Simulation summary

Q: What does HSE06 give for substitutional gold on the silicon site (AuSi) in beta-silicon nitride (P6_3/m, #176) (net spin 2 μB at charge +1 and 1 μB at charge 0) (remark: the spin is unsure)?
A: The (+/0) CTL above the VBM is 0.35 eV and the (+/0) CTL below the CBM is 5.42 eV.

Q: What does HSE06 on r2SCAN geometries give for an O atom (bonded to 4 Ga at 1.83 to 2.24 Å) in Ga2O3 (amorphous) (defect-free, quenched sample 3) (remark: such values missed their lab check; a learned potential made the glass)?
A: The ¹⁷O quadrupolar coupling constant C_Q is -4.31 MHz.

Task: estimate the scalar-relativistic PBE0 result for an isolated As⁰–Os⁰ atom pair (lowest electronic state found, relative to the separate atoms) (remark: not checked against measurements).
Answer: interatomic potential energy U(r) at r = 0.8 Å 504.7 eV and interatomic potential energy U(r) at r = 0.9 Å 308.7 eV

Q: What does r2SCAN give for interstitial H in a-InGaZnO4 cooled at a rate of 270 K ps⁻¹ (charge +1, as a hydroxyl whose O is bonded to Zn at 2.04 Å, In at 2.22 Å, with the next O 2.1 Å from H) (remark: a learned potential made the glass; this method's wavenumbers just missed their lab check)?
A: The ν_O-H (harmonic) is 3621 cm^-1, the r(O–H) is 0.972 Å and the net atomic charge of H from Bader analysis is 0.57 e.

Task: estimate the CCSD(T)//PBE0-D3(BJ) result for the gas-phase reaction Al(dmap)(CH3)2 → Al(CH3NCH2CH(CH3)O)(CH3)2 + CH3 (dmap: 1-dimethylamino-2-propoxide) (remark: not checked against measurements).
Answer: molar enthalpy of reaction at 298 K 332.1 kJ mol⁻¹

Q: What does rev-vdW-DF2 give for an interstitial carbon impurity just beneath the (100) face of palladium (1.6 C atoms/nm², most stable site up to 2.15 Å deep) (remark: this method missed its lab check on pure metals)?
A: The ΔE_abs of C vs. gas-phase CH4 − 2 H2 (negative = exothermic) is 1.34 eV and the energy with respect to surface-adsorbed C is 0.57 eV.

Q: What does rev-vdW-DF2 give for the decomposition of surface-bound MoOF4 to surface-bound MoF4 and oxygen adatom on Mo(321) (remark: this method puts whole depositions too far uphill)?
A: The ΔEr (each adsorbed species calculated separately) is -1.05 eV.

Q: What does harmonic transition-state theory on rev-vdW-DF2 give for the decomposition of surface-bound CHOH to surface-bound COH and hydrogen adatom on Rh(211) (remark: this method missed its lab check on barriers; no saddle, as the path falls straight to the products)?
A: The 200 °C forward rate constant, log10(k/s⁻¹) is 9.8, the 300 °C forward rate constant, log10(k/s⁻¹) is 10.5, the 400 °C forward rate constant, log10(k/s⁻¹) is 10.9 and the log10(k_rev/s⁻¹) at 300 °C, per site at unit coverages is 5.3.